Simulation summary

When Fe1 Nb6 W1 (I4/mmm, tetragonal) is calculated with DFT-r2SCAN, the (ρλ)_max (worst transport axis) is 14.4 ×10⁻¹⁶ Ω m².

We ran DFT-r2SCAN on Ge1 In2 Ti6 (P-62m, hexagonal) and found that its (ρλ)_max (worst transport axis) is 41.5 ×10⁻¹⁶ Ω m².

We ran DFT-r2SCAN on Ba2AgGeSi2 (Fmmm) and found that its (ρλ)_max (worst transport axis) is 218 ×10⁻¹⁶ Ω m².

When Bi2 Pd9 Zn1 (P4/mmm, tetragonal) is calculated with DFT-r2SCAN, the (ρλ)_max (worst transport axis) is 44.6 ×10⁻¹⁶ Ω m².

When Fe5 Mn2 (P-1, triclinic) is calculated with DFT-r2SCAN, the (ρλ)_max (worst transport axis) is 17.0 ×10⁻¹⁶ Ω m² and the spin polarization P of the electric current is 59 %.

When Au1 Rh1 Ti1 Zn1 (P4mm, tetragonal) is calculated with DFT-r2SCAN, the (ρλ)_max (worst transport axis) is 14.0 ×10⁻¹⁶ Ω m².

We ran DFT-r2SCAN on Cu2 La1 Y1 (Amm2, orthorhombic) and found that its (ρλ)_max (worst transport axis) is 21.7 ×10⁻¹⁶ Ω m².

We ran DFT-r2SCAN on Au5 Ca4 Si2 (P2/m, monoclinic) and found that its (ρλ)_max (worst transport axis) is 27.7 ×10⁻¹⁶ Ω m².

When Au1 Gd2 Rh1 (Amm2, orthorhombic) is calculated with DFT-r2SCAN, the (ρλ)_max (worst transport axis) is 21.2 ×10⁻¹⁶ Ω m² and the spin polarization P of the electric current is -5 %.

When Ag3 Ba2 In1 Zn4 (P-4m2, tetragonal) is calculated with DFT-r2SCAN, the (ρλ)_max (worst transport axis) is 30.7 ×10⁻¹⁶ Ω m².

When Ag2 S3 Sb1 (Imm2, orthorhombic) is calculated with r2SCAN+rVV10, the (ρλ)_max (worst transport axis) is 203 ×10⁻¹⁶ Ω m².

We ran DFT-r2SCAN on Ba1 In2 Mg1 Rh1 (P4/mmm, tetragonal) and found that its (ρλ)_max (worst transport axis) is 29.8 ×10⁻¹⁶ Ω m² and its spin polarization P of the electric current is 25 %.

We ran DFT-r2SCAN on Yb3Pt2Ga9 (Immm) and found that its (ρλ)_max (worst transport axis) is 28.1 ×10⁻¹⁶ Ω m².

When Mg1 P1 Rh2 (Cmcm, orthorhombic) is calculated with DFT-r2SCAN, the (ρλ)_max (worst transport axis) is 30.0 ×10⁻¹⁶ Ω m².

When ZrNiH3 (Cmcm) is calculated with DFT-r2SCAN, the (ρλ)_max (worst transport axis) is 18.0 ×10⁻¹⁶ Ω m².

When Al1 Au4 Mg2 Y1 (R-3m, rhombohedral) is calculated with DFT-r2SCAN, the (ρλ)_max (worst transport axis) is 13.5 ×10⁻¹⁶ Ω m².

When Au2 La1 Y1 (P4/mmm, tetragonal) is calculated with DFT-r2SCAN, the (ρλ)_max (worst transport axis) is 22.0 ×10⁻¹⁶ Ω m².

We ran DFT-r2SCAN on Ba1 C6 (P6_3/mmc, hexagonal) and found that its (ρλ)_max (worst transport axis) is 40.5 ×10⁻¹⁶ Ω m².

When Al1 Co6 Fe5 (Immm, orthorhombic) is calculated with DFT-r2SCAN, the (ρλ)_max (worst transport axis) is 14.8 ×10⁻¹⁶ Ω m² and the spin polarization P of the electric current is 94 %.

We ran DFT-r2SCAN on Mg1 Pt1 Sn1 (Pnma, orthorhombic) and found that its (ρλ)_max (worst transport axis) is 27.5 ×10⁻¹⁶ Ω m².

We ran DFT-r2SCAN on Al2 Sc5 Sn1 (I4/mcm, tetragonal) and found that its (ρλ)_max (worst transport axis) is 44.5 ×10⁻¹⁶ Ω m².

We ran DFT-r2SCAN on hcp Sm (P6_3/mmc, hexagonal) and found that its (ρλ)_max (worst transport axis) is 17.6 ×10⁻¹⁶ Ω m².

When Nb3 Sb2 V3 (R32, rhombohedral) is calculated with DFT-r2SCAN, the (ρλ)_max (worst transport axis) is 39.9 ×10⁻¹⁶ Ω m².

When Ag1 Ba6 Si2 (Immm, orthorhombic) is calculated with DFT-r2SCAN, the (ρλ)_max (worst transport axis) is 140 ×10⁻¹⁶ Ω m² and the spin polarization P of the electric current is -6 %.

We ran r2SCAN+rVV10 on Y6MnSb2 (P-62m) and found that its (ρλ)_max (worst transport axis) is 97.4 ×10⁻¹⁶ Ω m² and its spin polarization P of the electric current is 36 %.

When La2NiS (Cmcm) is calculated with DFT-r2SCAN, the (ρλ)_max (worst transport axis) is 51.4 ×10⁻¹⁶ Ω m².

When Ga2 U1 (P6/mmm, hexagonal) is calculated with DFT-r2SCAN, the (ρλ)_max (worst transport axis) is 36.0 ×10⁻¹⁶ Ω m².

When Be2 Pd3 Ti1 (P4/mmm, tetragonal) is calculated with DFT-r2SCAN, the (ρλ)_max (worst transport axis) is 23.8 ×10⁻¹⁶ Ω m².

We ran DFT-r2SCAN on Tm1 Zn2 (Imma, orthorhombic) and found that its (ρλ)_max (worst transport axis) is 19.1 ×10⁻¹⁶ Ω m².

We ran DFT-r2SCAN on YCoSi (P4/nmm) and found that its (ρλ)_max (worst transport axis) is 53.8 ×10⁻¹⁶ Ω m².

We ran DFT-r2SCAN on As2 Ca1 Ni1 Rh1 (I-4m2, tetragonal) and found that its (ρλ)_max (worst transport axis) is 13.4 ×10⁻¹⁶ Ω m².

We ran DFT-r2SCAN on Fe2 Si2 Th1 (I4/mmm, tetragonal) and found that its (ρλ)_max (worst transport axis) is 30.2 ×10⁻¹⁶ Ω m².